When Mo₃S₈W in Imm2 (-2% biaxial strain parallel to (010)) is calculated with PET-OMat-S+D3(BJ) (machine-learned potential), the volume is 17.0 Å^3/atom.
When WSnS4 in P-3m1 is calculated with vdW-DF-cx, the volume is 19.7 Å^3/atom.
When O₆Pb₂SnTi in Amm2 is calculated with DFT-PBE, the lowest Γ-point phonon frequency excluding acoustic modes (imaginary reported as negative) is 32.75 cm-1 and the average high-frequency dielectric constant is 6.195.
We ran DFT-PBEsol on Si2N2O in Cmc21 and found that its lowest Γ-point phonon frequency excluding acoustic modes (imaginary reported as negative) is 177.8 cm-1.